NdOAt (P4/nmm) by LDA+U → magnetic moment 1.0 μB/atom
Ta2Na2Se3S (P3m1) by PBEsol (remark: doubtful) → average ε∞ 11.73, n∞ (orientational average) 3.425
Pd5Ba (F-43m) by WC → calculated bandgap energy 0.0 eV
CoHf2N2 (I4/mmm) by MACE-MPA-0 (machine-learned potential) → bulk modulus B 224 GPa
Mg2PbCl6 (P-31m) by mTASK (remark: doubtful) → CBM effective mass 0.94 m0
Be8Ta3Ti (Fmmm) by PET-OMat-S (machine-learned potential) → volume per atom 11 Å^3/atom
Zn2BaSi (R3m) by HISS → volume per atom 24 Å^3/atom
MgZn4STe4 (I-4m2) by HSEsol → calculated minimum direct band gap 2.076 eV
C7H10NO5P (P-1), at a pressure of 2 GPa by r²SCAN+D3(BJ) → reciprocal of the direction-averaged inverse hole effective mass 1.927 m0
Bi4Lu2O9 (C2), in the La2Bi4O9 lattice by HSE12s → calculated minimum direct band gap 2.650 eV
Hf2N2Se (Immm) by PBEsol → average ε∞ 8.551, n∞ (orientational average) 2.924
ordered Sn0.125Ge0.125Si0.75 (I-4), (100) plane strained biaxially by -1.2% by r²SCAN-L → CBM effective mass 0.28 m0